First-principles data

GGA-PBEsol gives Mn substitution for Al at the coincidence-lattice interface between RhAl(110) and O-terminated α-quartz SiO2(0001) (one impurity atom per 1.25 nm², near-coincidence match of 10:6 surface cells, in-plane rotation 0°, misfit accommodated by straining SiO2 0.9% and -1.1%) (remark: the same calculation in r2SCAN missed its lab check; an idealized interface, with no sites tried inside the SiO2; the partner has distorted; the conductor would break within itself first; the fracture surfaces are metastable; the bare oxygen-rich face may have a lower form) a Rice-Wang ΔW_sep per solute, solute retained on the cleaved RhAl surface (< 0 embrittling) of -0.65 eV.
harmonic transition-state theory on optB88-vdW//rev-vdW-DF2 predicts that the reaction CN* → C* + N* on Al/Cu-terminated θ-CuAl2(101) (remark: the same calculation in rev-vdW-DF2 missed its lab check on barriers; the saddle has no imaginary mode on a rigid slab; the surface itself rearranges) has a log10(k_f/s⁻¹) at 200 °C of -1.5, a log10(k_f/s⁻¹) at 300 °C of 0.9 and a log10(k_f/s⁻¹) at 400 °C of 2.6.
HISS gives a C-for-O substitution in hafnium dioxide (HfO2) (space group Pca21, #29) (4-coordinate O site, mean O–Hf bond length 2.18 Å, spin-only moments 0 μB (charge +2) and 1 μB (charge +1), charge +1 in a higher-lying local minimum) (remark: it has rearranged away from the named sites; such values missed their lab check) an emission linewidth at 0 K for hole capture by the +1 charge state of 0.52 eV.
DD-r2SCAN + one-dimensional multiphonon theory with HSE06 coupling gives P on In's site in zinc-blende InP (space group F-43m) (net spin 0 μB at charge +2 and 1 μB at charge +1) (remark: from an extrapolated curve; depends on where the coupling is taken; such values missed their lab check badly, and real capture can be far faster) an electron capture cross-section σ_n at 300 K via direct multiphonon emission, defect charge q = +2 before capture of 1.3e-13 cm².
LDA gives polar orthorhombic (Pca21) Hf0.5Zr0.5O2 with Mg on 6.25% of the cation sites and Ta on 12.5% of the cation sites (stress-free, one quasi-random Hf13Zr13Ta4Mg2O64 cell) an average clamped static dielectric constant of 23.5, an ε_11^S (static, a = long axis) of 20.8, a clamped static relative permittivity along b of 25.8 and a clamped static relative permittivity along the polar axis c of 23.8.
HSE06-D3(BJ) gives the band of the antisymmetric C-H stretch of CH3 bonded to N (mixed with the C-H stretch of CH3 bonded to N; the 2nd highest in wavenumber of 3 such; 7 modes per cell) at the reacting site after the step Hf(NMe2)4 → Hf(NMe2)3* + NMe2* on clean AlN(10-10) (cell covering 0.9 square nanometres) (remark: the product may have lower forms) a harmonic vibrational frequency (intensity-weighted average) of 3036 cm-1.
HISS predicts that a substitutional N atom in carbon (C) (space group Fd-3m, #227) (net magnetization 0 μB (q = +1), 1 μB (q = 0)) (remark: the carrier changes its orbital on the way; from an extrapolated curve; such barriers missed their lab check, and real ones can be far lower) has a ΔE_b for electron capture, q = +1 (classical, from potential energy curves along the configuration coordinate) of 0.00 eV.
r²SCAN gives Ti dissolved interstitially in amorphous silicon nitride SiN:H with 20% H (net charge +4, mean of per-cell minimum-energy sites) (remark: the glass is a bond-switching model) a Bader charge of Ti of 2.08 e and a total spin magnetic moment of 0.0 Bohr magnetons.
r2SCAN on r2SCAN+rVV10 geometries gives the reaction Si-O + HBr → Si-Br + H-O of one molecule with one Si-O bond in borophosphosilicate glass with three B and two P to 14 Si (modelled as Si28B6P4O75) (at one 1.63 Å bond picked as typical, with the attacked Si bonded to 4 O, and the leaving O to 2 Si at an angle of 141° to the bond) (remark: not checked against measurements; the glass is a bond-switching model) an initial-state energy (molecule next to the bond) referenced to the free gas and the bare glass of 0.25 eV.
r2SCAN+rVV10 predicts that a free-standing (101) film of 8 cation layers cut from polar orthorhombic (Pca21) ZrO2 (polar axis c, with 1 H2O taken up on each face per 37 Å² cell) (remark: not checked against measurements; it may have no barrier to the lower form; only metastable) has a percentage change from bulk in the separation of cation layers 7 and 8 (labelled from the positively polarised face) of -7.1 %.
r2SCAN+rVV10 predicts that antipolar orthorhombic (Pbca) ZrO2 with Ti on 12.5% of the cation sites (clamped to the polar phase's (001) plane at +2% biaxial strain, in its own lowest orientation, one quasi-random Zr28Ti4O64 cell) has a cell volume per cation of 33.66 Å³ and a mean in-plane stress (tensile positive) of 7.9 GPa.
PBE0-D3(BJ)/SMD//B3LYP-D4 predicts that Si–P rupture in Si(OH)3–PH2 by OH⁻ in aqueous medium (cluster model, Si:P) (3 additional explicit water molecules, 1 M etchant, associative mechanism) (remark: this method missed its lab check; the change with temperature is unreliable) has a log10 of the per-bond transition state theory rate in s⁻¹ at 80 °C in 1 M etchant of 3.9.
GGA-PBEsol gives Cu/Al(111) (single adatom, 1.5% biaxial tensile strain) (remark: not checked against measurements) a hopping diffusion barrier E_hop along the lowest-barrier direction of 0.034 eV and a surface exchange barrier of 0.397 eV.
r2SCAN ΔSCF on r2SCAN+rVV10 geometries predicts that a C atom (bonded to 3 H and C; C-C 1.53 Å; one of 3 alike) of intact adsorbed SiH3(NiPr2) on clean GaN(10-10) surface (coverage = 1.01/nm2) (remark: its lab check passed, but had no case like this; at best metastable, as a reacted form is lower) has a C 1s core ionization energy (relative to the vacuum level of the surface with no adsorbate, calibrated using one experimental peak) of 290.54 eV.
HSE06 (partly with r2SCAN force constants) + T-matrix and Boltzmann transport gives a Se-for-O substitution in rutile stannic oxide (space group P42/mnm, #136) (charge q = 0, with off-site relaxation of Se, n_def = 1×10²⁰ cm⁻³, T = 300 K, relaxation-time approx.) (remark: the same calculation in r2SCAN missed its lab check) a phonon frequency at 50% cumulative lattice thermal conductivity of 2.5 THz and a MFP at the 50% point of the phonon thermal conductivity accumulation function of 80 nm.
HSE06 ΔSCF on r2SCAN geometries gives an O atom (neighbours Ga at 1.81 Å (which has 4 O), Ga at 1.84 Å (4 O), Ga at 2.06 Å (6 O)) in amorphous In-Ga oxide (In:Ga = 1:5) (defect-free, quenched sample 3) (remark: not checked against measurements; a learned potential made the glass) an O 1s binding energy relative to the average for oxygen in the defect-free film of 0.19 eV.
HSE predicts that C_O near the a-HfO2/a-InGaZnO4 interface (distance from interface 1 into the amorphous InGaZnO4: 6.7 Å) (remark: one site in one model; shallow levels aren't counted; includes a wider rearrangement of the stack) has a lowest-formation-energy charge state across the whole amorphous InGaZnO4 band gap of 6 e.
rev-vdW-DF2 gives the reaction Hf(N(CH3)2)4* → Hf(CH3NCH2)(N(CH3)2)3* + H* on Si-terminated HfSi(210) (axes b < c < a) (remark: this method missed its lab check) a forward activation barrier from the adsorbed reactant of 0.86 eV and an apparent activation energy relative to the gas-phase reactant of -1.94 eV.
RPBE ΔSCF on r2SCAN+rVV10 geometries predicts that an N atom (bonded to 2 C and Si) of intact adsorbed SiH2(NEt2)2 on O-precovered Ru(0001) (0.25 ML, hcp sites, 2×2) (coverage = 0.57/nm2) (remark: its lab check passed, but had no case like this; partly dissociated, with a bond stretched by over 18%; at best metastable, as a reacted form is lower; a bond of the surface opens) has a N 1s binding energy (referenced to the Fermi level, calibrated to one measured line) of 398.14 eV.
HISS gives a polar-face SiO2/4H-SiC structure with one O atom near the interface replaced by N (0.9 Å deep in amorphous SiO2 measured from interface 1, SiO2 on the (0001) Si face of 4H-SiC, site bonded to 2 Si atoms) (remark: one site in one model; shallow levels aren't counted; its rebonding leaves an atom further out short of a bond) a stable charge state at the VBM of 4H-SiC of 1 e and a stable defect charge in the n-type limit (E_F = E_CBM) of 4H-SiC of -1 e.
r2SCAN+rVV10 gives a bilayer of WSiGeN4 (N-Ge-N-W-N-Si-N from the bottom) on MoSi2N4 with its upper layer shifted 1/6 of the cell's long diagonal from AbBcBbA AcCbCcA stacking (sites lettered from the bottom, anions in capitals, strained to a common lattice, AbBcBbA BaAcAaB is at 1/3) (remark: not checked against measurements) a relative stacking energy, referenced to AbBcBbA BaAcAaB of 55.05 meV per unit cell, an interlayer gap Δz between the interfacial atomic planes of 3.153 Å and an electrostatic potential jump from the vacuum below to the vacuum above of 561.3 mV.
PBEsol on HSE06 geometries predicts that a P-for-Si substitution in zirconium orthosilicate (ZrSiO4) (space group I41/amd, #141) (charge 0, spin 1/2, about Cs symmetry, nucleus: Zr with 8 O at 2.19 to 2.33 Å, with the most spin) (remark: this charge is never the stable one; not a gapped ground state in this method) has an integrated spin magnetization in the atom's Voronoi volume of 0.444 electrons.
ωB97X-D3(BJ) (ωB97X-V for some structures) gives the gas-phase ligand exchange Ru(acac)2(CO)2 + Al(CH3)2Cl → Ru(acac)Cl(CO)2 + Al(acac)(CH3)2 (acac: acetylacetonate) a ΔS_TS (298 K, 1 bar, singlet, step 1 of 2, vs. separated reactants) of -197.9 J/(mol K) and a zero-point energy contribution to the transition-state enthalpy relative to the separated reactants (singlet pathway, step 1 of 2) of -0.1 kJ mol⁻¹.
r²SCAN predicts that an In atom (bonded to 6 O at 2.14 to 2.30 Å) in amorphous oxide of In and Zn in the atomic ratio 1:5 (quenched structure 4, no defects) (remark: such values missed their lab check, which had only other elements; a learned potential made the glass) has a C_Q (e²qQ/h) of ¹¹⁵In of -88 MHz and a η_Q of 0.48.
rev-vdW-DF2 predicts that the reaction Rh(C2H4)2(acac)* → Rh(CH3C(O)CHC(CH2)O)(C2H4)2* + H* on Rh(211) precovered with 7.3 CO per nm² (1.78 nm² cell, acac: acetylacetonate) has a C-H bond length in the transition state (breaking bond) of 1.47 Å, a magnitude of the TS imaginary frequency with the slab atoms held fixed of 844 cm-1, a net adsorbate charge at the transition state from Bader analysis of 0.15 e and a ZPE(TS) − ZPE(reactant state) of -0.14 eV.
PBE0-D3(BJ)/SMD//B3LYP-D4 gives the aqueous cleavage of the Si-N bond of Si(CH3)(NH2)2-NHSiH3 (a cluster model of SiCN) by H2F3⁻ (3 further explicit waters, etchant at 1 mol/L, associative path) (remark: this method missed its lab check; the change with temperature is unreliable; probably overstates the barrier, as another protonated group would leave first; ωB97M-V's Si-N barriers are far below those from measured etch rates) a log10 of the per-bond transition state theory rate in s⁻¹ at 80 °C in 1 M etchant of 6.2.
GGA-PBEsol predicts that antipolar orthorhombic (Pbca) ZrO2 with Se on 1.56% of the anion sites (relaxed lattice, Zr32O63Se simulation cell) (remark: not checked against measurements) has an energy difference from the polar Pca2_1 phase, E − E(Pca2_1) of -13.3 meV per formula unit.
r2SCAN+rVV10 gives the band of the O-H stretch of weakly hydrogen-bonded OH bonded to Hf and Si (one mode per cell) at the reacting site after the step B-O-H* + Hf(NMe2)4 → B-O-Hf(NMe2)3* + HNMe2 (earlier: BCl3 binds at O-H and loses Cl as HCl, then H2O replaces the grafted group's Cl with OH, releasing HCl (twice)) on α-cristobalite SiO2(101) with 4.9 single silanols per nm² (1.6 nm² cell) (remark: not checked against measurements; the product may have lower forms) an IR intensity per cell with the field normal to the surface of 53 km/mol.
DD-PBE0 on HSE06 geometries predicts that a pair made of an As-for-Si substitution and a Be-for-Si substitution in 4H-carborundum (4H polytype, charge 0, spin 1/2, on the hexagonal site of Si and the quasi-cubic site of Si, about C1 symmetry, nucleus: Be with 3 C at 1.81 to 1.84 Å, part of the defect, 2.26 Å from the atom with the most spin) has an isotropic part of the beryllium-9 hyperfine coupling tensor of 2.06 MHz, an axial hyperfine constant (A∥ − a_iso)/2 of the ⁹Be nucleus of -1.46 MHz, a quadrupole interaction constant eQV_zz/h for ⁹Be of 1.59 MHz and an integrated spin magnetization in the atom's Voronoi volume of 0.057 electrons.
RPBE on r2SCAN geometries predicts that a Cd-for-Mo substitution in molybdenum mononitride (MoN) (space group Pnma, #62) (chemical potentials bounded by the elemental phases or spontaneous vacancy formation, competing compounds not considered) (remark: not checked against measurements; the perfect host can distort, which makes this less sure) has a Cd impurity formation energy in the Mo-rich limit, referenced to bulk Cd of 3.23 eV and a Cd impurity formation energy in the N-rich limit, referenced to bulk Cd of 2.79 eV.
HSE06 on r2SCAN geometries predicts that an O atom (bonded to 3 In and 1 Ga; to 2 In and 1 Ga without the defect; 3.97 Å from the defect) at an O vacancy (charge +2; the missing O was bonded to 1 In and 2 Ga; nearest metals In at 1.9 Å, Ga at 2.2 Å, Ga at 2.7 Å, Ga at 3.4 Å and Ga at 3.5 Å) in amorphous indium gallium zinc oxide with an atomic ratio of In:Ga:Zn = 3:2:1 (remark: such values missed their lab check; a learned potential made the glass; includes a lasting rearrangement of the glass) has a ¹⁷O C_Q of 1.91 MHz.
r2SCAN+rVV10 gives a freestanding (001)-oriented antipolar Pbca ZrO2 thin film with a thickness of 6 cation layers (indexed to 10.1 Å × 5.3 Å × 5.1 Å, uncovered surfaces, 1 La for Zr and 1 H_i per 53 Å² of cell area, dopants in the subsurface cation layer) (remark: not checked against measurements) an ECN_av(La) of 6.5, an avg. bond length (La) of 2.460 Å, an average Bader charge of La of 2.19 e, a minimum La–H distance of 3.21 Å and a mean bond-vector change far from the dopant atoms of 0.03 Å.